DFT results

HSEsol predicts that a (010) film of Cu2S3Si (approximately 11 Å thick, indexed in the unit cell of the ordered structure) has an electron affinity of 4.18 eV.
DFT-HSE06 gives the (11-20) facet of B2W in R-3m (t_film = 9.0 Å) a density of states within about 0.2 eV of the Fermi level of 0.298 states/eV per atom.
DFT (LDA) gives Cu replacing Zn in CdRb4Sn2Zn in C2/m (1 out of 4) (remark: doubtful: the moment doesn't fit the electron count, so bands are partly filled on this k-mesh) a calculated widest gap near the Fermi level of 0.205 eV and a calculated gap between filled and empty levels of 0.000 eV.
HSE06+D3(BJ) predicts that a sheet of RhTeBr in P3m1 (3 layers) has a calculated smallest direct gap of 1.395 eV.
DFT-PBEsol predicts that a neutral Se vacancy (next to 3 As) in a sheet of BiAsSe3 (45-atom cell) has a height between the outermost atoms of 6.899 Å, a mean outward shift of the defect site's first shell of neighbours of 0.250 Å and a largest shift of a host atom of 0.345 Å.
TM predicts that GeSb3Zr5 in P6_3/mcm has a density of states within about 0.4 eV of the Fermi level of 0.479 states/eV per atom.
DFT-PBEsol predicts that neutral Cr on the Sc site in CrO4ScZn in Imma (supercell size: 28 atoms, reference: pure elements) has a formation energy of 3.84 eV.
rev-vdW-DF2 gives a sheet of Br2S2Zr in P-1 (1-layer-thick film) an ionization energy of 6.37 eV.
DFT (LDA) predicts that CoFe3 in Cmmm has a density of states within about 0.4 eV of the Fermi level of 0.611 states/eV per atom, a spin polarisation near the Fermi level of -20.68 % and a largest spin moment on one atom of 2.682 μB.
r2SCAN+rVV10 gives neutral Co on the Se site in shandite-type Co3Se2Sn2 (28-atom host supercell) a density of states within about 0.4 eV of the Fermi level of 0.406 states/eV per atom, a spin polarisation near the Fermi level of -13.52 % and a largest spin moment on one atom of 2.038 μB.
DFT-PBEsol predicts that Co2Ge2ScZn in P-3m1 has a formation energy of -0.47 eV/atom.
AM05 predicts that neutral Al on the Sb site (next to 1 Al and 3 Ga) in Al3As6Ga5Sb2 in Pm (supercell size: 32 atoms, reference: pure elements) (remark: doubtful: it includes the strain energy of another functional's geometry) has a formation energy of 1.82 eV.
DFT-HSE06 gives the (11-20) facet of Au2PtSc4Zn in R-3m (t_film = 4.7 Å) a calculated band gap of 0.00 eV.
mBEEF predicts that the (100) facet of AsCaHMn in P4/nmm (t_film = 7.6 Å) has a work function of 3.37 eV.
DFT-PBEsol gives the (100) facet of Li2MnO6Te in C2 (t_film = 9.5 Å) a net magnetic moment of 0.30 μB/atom.
r2SCAN+SOC gives BiC2La6Sb in Fm-3m a volume of 28.2 Å³/atom.